Computed values

We ran MEAM (force field) on Cu5 Pd3 in Cmmm, No. 65 (+2.4% uniaxial strain along [001], other dimensions held) and found that its E(ε) − E(0) is 4.227 meV per atom and its uniaxial stress (tension positive) is 4.456 GPa.

We ran BEEF-vdW on Ge2 N2 O1 in Cmc21, No. 36 (+2% uniaxial strain along [010]) and found that its E(ε) − E(0) is 2.317 meV per atom and its uniaxial stress (tension positive) is 2.726 GPa.

We ran GGA-PBEsol on GaAlNAs in P2221 (-1% biaxial strain in the (010) plane) and found that its E(ε) − E(0) is 1.507 meV per atom and its average in-plane stress (σ_xx + σ_yy)/2 (tensile > 0) is -1.524 GPa.

When wurtzite gallium mononitride (+3% biaxial strain in the (11-20) plane, other dimensions held) is calculated with PET-MAD-S 1.6 (machine-learned potential), the E(ε) − E(0) is 27.57 meV per atom and the average in-plane stress (σ_xx + σ_yy)/2 (tensile > 0) is 12.17 GPa.

We ran rigid-ion Morse (force field) on Ba1 Cu2 O2 in I41/amd, No. 141 (+2.25% shear strain between [001] and [100]) (remark: doubtful: it relaxed to a cell whose proportions differ from the given one's by over 8%) and found that its E(ε) − E(0) is 0.380 meV per atom and its τ is 0.336 GPa.

When Cd3 Mg1 S3 Se1 in P3m1, No. 156 (+2.4% biaxial strain in the (0001) plane) is calculated with WC, the E(ε) − E(0) is 7.762 meV per atom and the average in-plane stress (σ_xx + σ_yy)/2 (tensile > 0) is 1.995 GPa.

When Cu2 I4 Zn1 in I-42m, No. 121 (+1% uniaxial strain along [100]) is calculated with GFN1-xTB (tight binding), the E(ε) − E(0) is 0.198 meV per atom and the uniaxial stress (tension positive) is 0.193 GPa.

When rubidium hexafluorotantalate(V) (RbTaF6) in Fm-3m, No. 225 (+2% uniaxial strain along [001]) is calculated with PET-OMat-S (machine-learned potential), the E(ε) − E(0) is 1.023 meV per atom and the uniaxial stress (tension positive) is 0.579 GPa.

We ran r²SCAN on low-pressure magnesium boronitride (+3% uniaxial strain along [1-100]) and found that its E(ε) − E(0) is 4.098 meV per atom and its uniaxial stress (tension positive) is 3.625 GPa.

We ran DFT-LDA on magnesium carbodiimide (MgCN2) in R-3m, No. 166 (+1% uniaxial strain along [0001]) and found that its E(ε) − E(0) is 1.213 meV per atom and its uniaxial stress (tension positive) is 3.705 GPa.

When wurtzite ZnTe in P63mc (+1.5% uniaxial strain along [0001]) is calculated with r2SCAN+D3(BJ), the E(ε) − E(0) is 1.581 meV per atom and the uniaxial stress (tension positive) is 1.421 GPa.

We ran r2SCAN+D3(BJ) on beta-beryllium monoxide (+1.5% biaxial strain in the (110) plane) and found that its E(ε) − E(0) is 4.925 meV per atom and its average in-plane stress (σ_xx + σ_yy)/2 (tensile > 0) is 7.324 GPa.

We ran SevenNet-0 (machine-learned potential) on VFeCoGa in F-43m (+1.6% biaxial strain in the (001) plane) and found that its E(ε) − E(0) is 2.607 meV per atom and its average in-plane stress (σ_xx + σ_yy)/2 (tensile > 0) is 2.319 GPa.

When La1 O6 Pt1 Sb1 in P312, No. 149 (+0.8% biaxial strain in the (0001) plane) is calculated with MACE-MPA-0 (machine-learned potential), the E(ε) − E(0) is 1.186 meV per atom and the average in-plane stress (σ_xx + σ_yy)/2 (tensile > 0) is 1.665 GPa.

When As3 Ga2 In2 Sb1 in P3m1, No. 156 (+1% biaxial strain in the (0001) plane, other dimensions held) is calculated with GFN1-xTB (tight binding), the E(ε) − E(0) is 1.897 meV per atom and the average in-plane stress (σ_xx + σ_yy)/2 (tensile > 0) is 1.109 GPa.

When CsOsF6 in R-3m (+1.2% shear strain between [1-100] and [11-20]) is calculated with MACE-MPA-0 (machine-learned potential), the E(ε) − E(0) is 0.074 meV per atom and the τ is 0.093 GPa.

When I4 Li1 Na2 Tl1 in Cmmm, No. 65 (+1% biaxial strain in the (010) plane) is calculated with DFT-LDA, the E(ε) − E(0) is 0.973 meV per atom and the average in-plane stress (σ_xx + σ_yy)/2 (tensile > 0) is 0.482 GPa.

We ran AM05 on CdZnS2 in R3m (-2.4% uniaxial strain along [0001]) and found that its E(ε) − E(0) is 3.699 meV per atom and its uniaxial stress (tension positive) is -2.230 GPa.

We ran DFT-LDA on AlB3N4 in P-4m2 (+3.6% biaxial strain in the (001) plane) and found that its E(ε) − E(0) is 36.15 meV per atom and its average in-plane stress (σ_xx + σ_yy)/2 (tensile > 0) is 22.37 GPa.

We ran r²SCAN on Br4 Cl2 Rb2 Zr1 in C2/m, No. 12 (-2% uniaxial strain along [010]) and found that its E(ε) − E(0) is 1.168 meV per atom and its uniaxial stress (tension positive) is -0.592 GPa.

When Li5AgCu4 in Cmmm (-2.25% uniaxial strain along [100]) is calculated with HSE12 (remark: doubtful), the E(ε) − E(0) is 1.642 meV per atom.

We ran GFN1-xTB (tight binding) on aluminum monophosphide (AlP) in P42/mnm, No. 136 (-3% biaxial strain in the (100) plane) and found that its E(ε) − E(0) is 11.60 meV per atom and its average in-plane stress (σ_xx + σ_yy)/2 (tensile > 0) is -2.785 GPa.

When Al1 Ga1 N4 Sc2 in P4/mmm, No. 123 (+1.2% biaxial strain in the (001) plane) is calculated with GGA-PBEsol, the E(ε) − E(0) is 3.577 meV per atom and the average in-plane stress (σ_xx + σ_yy)/2 (tensile > 0) is 4.829 GPa.

When NiAs-type MgTe in P63/mmc (+3% biaxial strain in the (11-20) plane) is calculated with DFT-LDA, the E(ε) − E(0) is 12.99 meV per atom and the average in-plane stress (σ_xx + σ_yy)/2 (tensile > 0) is 2.643 GPa.

We ran r²SCAN on GeSi4C4Sn in I-4 (+1.5% uniaxial strain along [001], other dimensions held) and found that its E(ε) − E(0) is 2.702 meV per atom and its uniaxial stress (tension positive) is 4.377 GPa.

We ran r²SCAN on Al1 Ga1 In2 Se4 in P1, No. 1 (-1.6% biaxial strain in the (001) plane) and found that its E(ε) − E(0) is 2.771 meV per atom and its average in-plane stress (σ_xx + σ_yy)/2 (tensile > 0) is -0.989 GPa.

When wurtzite GaP in P63mc (+1.6% uniaxial strain along [11-20], other dimensions held) is calculated with MS1, the E(ε) − E(0) is 3.436 meV per atom and the uniaxial stress (tension positive) is 3.041 GPa.

We ran PET-MAD-S 1.6 (machine-learned potential) on Cu2 Lu2 S3 Se3 Sr2 in Cm, No. 8 (+3% uniaxial strain along [010]) and found that its E(ε) − E(0) is 6.973 meV per atom and its uniaxial stress (tension positive) is 3.312 GPa.

When O6 Se2 Sn1 in P21/c, No. 14 (+1.2% biaxial strain in the (100) plane) is calculated with GGA-PBEsol, the E(ε) − E(0) is 0.631 meV per atom and the average in-plane stress (σ_xx + σ_yy)/2 (tensile > 0) is 0.545 GPa.

When γ''-NbNi3 in I4/mmm, No. 139 (+2% uniaxial strain along [001]) is calculated with PET-OMat-S (machine-learned potential), the E(ε) − E(0) is 2.583 meV per atom and the uniaxial stress (tension positive) is 3.485 GPa.

When In5GaP5As in P3m1 (-2% biaxial strain in the (11-20) plane) is calculated with r²SCAN, the E(ε) − E(0) is 8.793 meV per atom and the average in-plane stress (σ_xx + σ_yy)/2 (tensile > 0) is -2.819 GPa.

We ran PET-OMAD-S (machine-learned potential) on TaInS2 in P-6m2 (-1.2% uniaxial strain along [0001]) and found that its E(ε) − E(0) is 1.305 meV per atom and its uniaxial stress (tension positive) is -1.766 GPa.